DFT results

DFT-r2SCAN predicts that NaLuO2 (space group No. 194) (-1% axial strain in the [1-100] direction) has a mean transverse strain of 0.187 %.
MACE-MPA-0 (machine-learned potential) gives rhombohedral ScCuO2 (+1% equibiaxial strain in (11-20)) a lowest optical phonon at the zone centre (negative if imaginary) of 124.1 cm⁻¹.